crystal & case & functional & remark & log10[uptake rate on Cu(111) / uptake rate on SiOCH] at 150 °C & log10[uptake rate on Cu(111) / uptake rate on SiOCH] at 250 °C & log10[uptake rate on Cu(111) / uptake rate on SiOCH] at 350 °C \\
\hline
clean Cu(111) vs. SiOCH modelled as methylated a-SiO₂ with 2.8 Si-CH₃/nm² and 1.4 OH/nm² & initial uptake of RuO4 after the inhibitor trichloro(propyl)silane (100 Pa; a full layer wherever it stays), precursor at 10 Pa & transition-state theory on rev-vdW-DF2//r2SCAN+rVV10 (no better than guessing on published processes) & this method missed its lab check on sticking probabilities; first steps on ideal surfaces, not a film's selectivity; one patch of a glass that a learned potential made; the slab may have a lower form; this approach missed its lab check on selectivity; uptake on Cu(111) is rough; uptake on SiOCH may be too low & 13.8 & 11.9 & 10.6 \\